| formula | system | theory | remark | harmonic vibrational frequency of the guest's 7th highest mode with the glass atoms frozen [cm-1] | harmonic vibrational frequency of the guest's 8th highest mode with the glass atoms frozen [cm-1] | harmonic vibrational frequency of the guest's 9th highest mode with the glass atoms frozen [cm-1] |
|---|---|---|---|---|---|---|
| bond-switch-generated a-SiO2 of normal density | one H2O molecule, most favorable site in one cell, center to nearest glass atom 2.11 Å before insertion, shortest contact after insertion 1.83 Å for H–O, no thermal motion | r2SCAN+rVV10 | the glass is a bond-switching model | 440 | 360 | 200 |